Computed values

| Formula | Space group | Functional | G [GPa] | E [GPa] |
|---|---|---|---|---|
| hexagonal Ce₂SrN₃ | P6₃/mmc | r2SCAN | 63 | 160 |
| Ca3Ac2Si4 | P21/c | r2SCAN | 38 | 92 |